Q: What does DFT (r2SCAN) give for an O atom (bonded to 1 In, 1 Ga and 1 Zn; 3.79 Å from the defect) at an O vacancy (charge 0; the missing O was bonded to 1 In, 1 Ga and 1 Zn; nearest metals Zn at 2.2 Å, In at 2.2 Å, Ga at 2.6 Å, Zn at 3.2 Å and Zn at 3.3 Å) in amorphous InGaZnO4 of low density (5.53 g/cm³) (remark: not checked against measurements; a learned potential made the glass; it may ionize in a larger cell; with the core hole its sign may differ)?
A: The initial-state contribution to the O 1s binding energy shift from the average over O atoms in the defect-free film is -0.12 eV and the initial-state chemical shift of the O 1s XPS binding energy from the same atom's defect-free value is -0.11 eV.